Simulation summary

| compound | symmetry | functional | remark | result |
|---|---|---|---|---|
| LiCu7O4 | No. 12 | r²SCAN | - | electron band mass 1.70 m₀ |
| CTe2 | Pbcn | r²SCAN+D3(BJ) | - | volume 35.0 Å^3/atom |
| GdYIn2Al4 | P4/mmm | r²SCAN | - | volume 21.0 Å^3/atom |
| Sc4Ag2NiAl | R-3m | SevenNet-0 (machine-learned potential) | - | polycrystalline shear modulus in the Voigt-Reuss-Hill approximation 13.00 GPa; Young's modulus E in the Hill approximation 36.94 GPa; second-order elastic constant C11 93.68 GPa; second-order elastic constant C12 71.14 GPa; second-order elastic constant C13 61.67 GPa; second-order elastic constant C33 120.8 GPa |
| ordered Zr0.8Ti0.2O | No. 12 | SevenNet-0 (machine-learned potential) | - | formation energy -2.47 eV atom⁻¹ |
| ordered KCuS0.5Te0.5 | No. 38 | HSE | - | theoretical band gap 2.40 eV |
| C12H10Cl2ZnN2O4 | No. 2 | SevenNet-l3i5+D3(BJ) (machine-learned potential) | - | bulk modulus B 24 GPa |
| Co5Cu7 | No. 65 | HSE | doubtful | volume 12.2 Å^3/atom |